Computed values

- BaAl3Si (barium aluminum silicide) in I4mm: r2SCAN meta-GGA phonon-limited resistivity at 300 K along the best direction 20.36 μΩ cm, ratio of the highest to the lowest resistivity by direction 3.46, phonon-limited resistivity at 77 K by Ziman's formula in r2SCAN 3.70 μΩ cm, rise of the phonon-limited resistivity with temperature at 300 K in r2SCAN 0.376 % per K, Drude lifetime of the electrons at 300 K in r2SCAN 9.9 fs, plasma energy in r2SCAN 4.30 eV
- La3ThAs4 (lanthanum thorium arsenide) in Pm-3m: r2SCAN meta-GGA resistivity at 300 K 27 μΩ cm
- intermetallic ThRhBi in F-43m: HSE06 hybrid DFT computed least direct gap 1.08 eV
- intermetallic TaPd2 in Immm: r2SCAN meta-GGA formation energy -0.5 eV per atom